DFT results

ZrHfBa$_2$O$_6$ (#123), at 6 gigapascals
functional: PBEsol
remark: doubtful
reciprocal of the direction-averaged inverse hole effective mass: 1.182 mₑ

SnGe$_7$S$_2$Se$_6$ (#6), biaxially strained by -1.6% in the (001) plane
functional: rev-vdW-DF2
calculated E$_g$^dir: 0.655 eV

GaVC2 (P3m1)
functional: LDA
density of electronic states g(E) within roughly 0.2 eV on either side of the Fermi level: 0.276 states/eV per atom

ZnTeO$_4$ (#216)
functional: PBEsol
wavenumber of the lowest-lying optical phonon at the Brillouin zone centre (negative if imaginary): -118.4 cm^-1
average high-frequency dielectric constant: 2.854
zero-frequency electronic refractive index (directional average): 1.689
signed birefringence (n$_ε$ − n$_ω$): 0.000